DFT results

Calculations on Co17Sc2C2 (No. 12) with r2SCAN yield an electric field gradient Vzz at Sc of 3.64 ×10²¹ V/m², a Sc quadrupolar asymmetry parameter ηQ of 1, a magnitude of e²qQ/h at the Sc site of 19.3 MHz, a highest nuclear quadrupole resonance frequency of scandium of 3.70 MHz, an electric field gradient Vzz at C of -0.27 ×10²¹ V/m² and a C quadrupolar asymmetry parameter ηQ of 0.71.
With r2SCAN, we obtain for Rh4ZrLa2Ge3 (No. 115) an electric field gradient Vzz at La of 6.19 ×10²¹ V/m², a La quadrupolar asymmetry parameter ηQ of 0.34, a magnitude of e²qQ/h at the La site of 30.8 MHz, a highest nuclear quadrupole resonance frequency of lanthanum of 6.53 MHz, an electric field gradient Vzz at Zr of 7.08 ×10²¹ V/m² and a Zr quadrupolar asymmetry parameter ηQ of 0.00.
With r2SCAN, we obtain for Sr2CoGaN (P4/mmm) an electric field gradient Vzz at N of -2.93 ×10²¹ V/m², a N quadrupolar asymmetry parameter ηQ of 0.00, a magnitude of e²qQ/h at the N site of 1.45 MHz and a highest nuclear quadrupole resonance frequency of nitrogen of 1.08 MHz.
With r2SCAN, we obtain for Al2Ru (No. 139) an electric field gradient Vzz at Ru of -10.4 ×10²¹ V/m², a Ru quadrupolar asymmetry parameter ηQ of 0.00, a magnitude of e²qQ/h at the Ru site of 116 MHz, a highest nuclear quadrupole resonance frequency of ruthenium of 34.8 MHz, an electric field gradient Vzz at Al of -1.21 ×10²¹ V/m² and an Al quadrupolar asymmetry parameter ηQ of 0.00.
Calculations on Zn2RuMn (No. 139) with r2SCAN yield an electric field gradient Vzz at Mn of 5.55 ×10²¹ V/m², a Mn quadrupolar asymmetry parameter ηQ of 0.00, a magnitude of e²qQ/h at the Mn site of 44.3 MHz, a highest nuclear quadrupole resonance frequency of manganese of 13.3 MHz, an electric field gradient Vzz at Ru of -4.10 ×10²¹ V/m² and a Ru quadrupolar asymmetry parameter ηQ of 0.00.
Calculations on Sc6SiP2Se3 (No. 12) with r2SCAN yield an electric field gradient Vzz at Si of 0.29 ×10²¹ V/m², a Si quadrupolar asymmetry parameter ηQ of 0.42, an electric field gradient Vzz at P of 0.11 ×10²¹ V/m² and a P quadrupolar asymmetry parameter ηQ of 0.66.
With r2SCAN+rVV10, we obtain for Tl2SiSeS2 (P-1) an electric field gradient Vzz at Si of -2.52 ×10²¹ V/m², a Si quadrupolar asymmetry parameter ηQ of 0.83, an electric field gradient Vzz at Se of 22.7 ×10²¹ V/m² and a Se quadrupolar asymmetry parameter ηQ of 0.13.
With r2SCAN, we obtain for Zn3Pd2RhZr3 (No. 189) an electric field gradient Vzz at Zr of -2.34 ×10²¹ V/m², a Zr quadrupolar asymmetry parameter ηQ of 0.68, a magnitude of e²qQ/h at the Zr site of 9.95 MHz, a highest nuclear quadrupole resonance frequency of zirconium of 2.77 MHz, an electric field gradient Vzz at Rh of 7.28 ×10²¹ V/m² and a Rh quadrupolar asymmetry parameter ηQ of 0.00.
Calculations on Cd2MgTeO6 (No. 14) with r2SCAN yield an electric field gradient Vzz at Mg of 0.52 ×10²¹ V/m², a Mg quadrupolar asymmetry parameter ηQ of 0.94, a magnitude of e²qQ/h at the Mg site of 2.52 MHz, a highest nuclear quadrupole resonance frequency of magnesium of 0.672 MHz, an electric field gradient Vzz at Cd of -6.30 ×10²¹ V/m² and a Cd quadrupolar asymmetry parameter ηQ of 0.32.
With r2SCAN, we obtain for AgLa4N2 (No. 63) an electric field gradient Vzz at Ag of 12.0 ×10²¹ V/m², an Ag quadrupolar asymmetry parameter ηQ of 0.40, an electric field gradient Vzz at N of 1.37 ×10²¹ V/m², a N quadrupolar asymmetry parameter ηQ of 0.22, a magnitude of e²qQ/h at the N site of 0.678 MHz and a highest nuclear quadrupole resonance frequency of nitrogen of 0.545 MHz.
Calculations on CsZn2BO3Cl2 (No. 155) with r2SCAN yield an electric field gradient Vzz at O of -6.22 ×10²¹ V/m², an O quadrupolar asymmetry parameter ηQ of 0.95, a magnitude of e²qQ/h at the O site of 3.85 MHz, a highest nuclear quadrupole resonance frequency of oxygen of 1.03 MHz, an electric field gradient Vzz at Cl of 9.88 ×10²¹ V/m² and a Cl quadrupolar asymmetry parameter ηQ of 0.00.
With r2SCAN, we obtain for Rh6TaTi5 (No. 71) an electric field gradient Vzz at Ta of 10.9 ×10²¹ V/m², a Ta quadrupolar asymmetry parameter ηQ of 0.71, a magnitude of e²qQ/h at the Ta site of 832 MHz and a highest nuclear quadrupole resonance frequency of tantalum of 169 MHz.
With r2SCAN, we obtain for Mn2Rh3In (Cmmm) an electric field gradient Vzz at Mn of 0.73 ×10²¹ V/m², a Mn quadrupolar asymmetry parameter ηQ of 0.77, a magnitude of e²qQ/h at the Mn site of 5.80 MHz, a highest nuclear quadrupole resonance frequency of manganese of 1.59 MHz, an electric field gradient Vzz at In of 3.10 ×10²¹ V/m² and an In quadrupolar asymmetry parameter ηQ of 0.65.
With r2SCAN+U, we obtain for MnTiV4O12 (C2) an electric field gradient Vzz at Mn of -3.93 ×10²¹ V/m², a Mn quadrupolar asymmetry parameter ηQ of 0.73, a magnitude of e²qQ/h at the Mn site of 31.3 MHz, a highest nuclear quadrupole resonance frequency of manganese of 8.66 MHz, an electric field gradient Vzz at Ti of 2.27 ×10²¹ V/m² and a Ti quadrupolar asymmetry parameter ηQ of 0.41.
With r2SCAN, we obtain for Al5PdY3 (No. 189) an electric field gradient Vzz at Y of -4.73 ×10²¹ V/m², an Y quadrupolar asymmetry parameter ηQ of 0.49, an electric field gradient Vzz at Pd of -1.45 ×10²¹ V/m², a Pd quadrupolar asymmetry parameter ηQ of 0.00, a magnitude of e²qQ/h at the Pd site of 23.1 MHz and a highest nuclear quadrupole resonance frequency of palladium of 6.92 MHz.
Calculations on WZnO3F2 (No. 63) with r2SCAN yield an electric field gradient Vzz at F of -6.92 ×10²¹ V/m² and a F quadrupolar asymmetry parameter ηQ of 0.78.
With r2SCAN, we obtain for Ag5Au4Sb (P-1) an electric field gradient Vzz at Sb of -6.41 ×10²¹ V/m², a Sb quadrupolar asymmetry parameter ηQ of 0.99, a magnitude of e²qQ/h at the Sb site of 84.1 MHz and a highest nuclear quadrupole resonance frequency of antimony of 22.3 MHz.
With r2SCAN+rVV10, we obtain for C4H11AuBIN2 (No. 2) an electric field gradient Vzz at B of -1.96 ×10²¹ V/m², a B quadrupolar asymmetry parameter ηQ of 0.78, a magnitude of e²qQ/h at the B site of 1.92 MHz, a highest nuclear quadrupole resonance frequency of boron of 1.06 MHz, an electric field gradient Vzz at I of 55.8 ×10²¹ V/m² and an I quadrupolar asymmetry parameter ηQ of 0.01.
With r2SCAN+U, we obtain for Fe4OF7 (No. 4) an electric field gradient Vzz at O of -3.72 ×10²¹ V/m², an O quadrupolar asymmetry parameter ηQ of 0.24, a magnitude of e²qQ/h at the O site of 2.30 MHz and a highest nuclear quadrupole resonance frequency of oxygen of 0.682 MHz.
With r2SCAN, we obtain for BiAgK2F6 (No. 14) an electric field gradient Vzz at K of -1.37 ×10²¹ V/m², a K quadrupolar asymmetry parameter ηQ of 0.93, a magnitude of e²qQ/h at the K site of 2.00 MHz, a highest nuclear quadrupole resonance frequency of potassium of 1.13 MHz, an electric field gradient Vzz at Ag of -2.46 ×10²¹ V/m² and an Ag quadrupolar asymmetry parameter ηQ of 0.33.
With r2SCAN, we obtain for AlW5Nb6 (No. 71) an electric field gradient Vzz at Al of 0.15 ×10²¹ V/m², an Al quadrupolar asymmetry parameter ηQ of 0.09, a magnitude of e²qQ/h at the Al site of 0.522 MHz and a highest nuclear quadrupole resonance frequency of aluminum of 0.156 MHz.
With r2SCAN, we obtain for InNi6Sc12 (No. 204) an electric field gradient Vzz at Sc of -1.42 ×10²¹ V/m², a Sc quadrupolar asymmetry parameter ηQ of 0.84, a magnitude of e²qQ/h at the Sc site of 7.56 MHz, a highest nuclear quadrupole resonance frequency of scandium of 1.50 MHz, an electric field gradient Vzz at Ni of -7.06 ×10²¹ V/m² and a Ni quadrupolar asymmetry parameter ηQ of 0.75.
Calculations on Ni2CoSc2 (No. 71) with r2SCAN yield an electric field gradient Vzz at Sc of -2.96 ×10²¹ V/m², a Sc quadrupolar asymmetry parameter ηQ of 0.30, a magnitude of e²qQ/h at the Sc site of 15.8 MHz, a highest nuclear quadrupole resonance frequency of scandium of 3.35 MHz, an electric field gradient Vzz at Co of 2.21 ×10²¹ V/m² and a Co quadrupolar asymmetry parameter ηQ of 0.71.
Calculations on Na3CaB5O10 (P-1) with r2SCAN yield an electric field gradient Vzz at Ca of 2.57 ×10²¹ V/m², a Ca quadrupolar asymmetry parameter ηQ of 0.84, a magnitude of e²qQ/h at the Ca site of 2.54 MHz and a highest nuclear quadrupole resonance frequency of calcium of 0.502 MHz.